Simulation summary

r²SCAN run on K2AgAuS2(010) (No. 12), 9.5 Å thick film finished: ionization potential = 4.61 eV
PBEsol run on RbZnP (P63/mmc), (11-20) surface, 6.1 Å film finished: ionization potential = 3.73 eV